DFT results

Formula  System  Functional  Lowest Wiberg bond order from Ti to the ligand's sulfuryl O  Highest Wiberg bond order from Ti to the ligand's sulfuryl O  min. Ti–O(aqua) Wiberg bond order (WBO)  Highest Wiberg bond index (WBI) between Ti and a coordinated water molecule
[Ti(SO₄)₂(H₂O)₄] (solvent: water)  pentagonal bipyramidal, singlet, ligand bound by 3 sulfuryl O; ligand, in any protonation state: sulfate  ωB97M-V/SMD//B3LYP-D4 with no outer waters  0.59  1.02  0.37  0.42